With r2SCAN meta-GGA, we obtain for the Σ25 (710)[001] symmetric tilt grain boundary in fcc Rh a shortest Rh-Rh distance of 2.31 Å.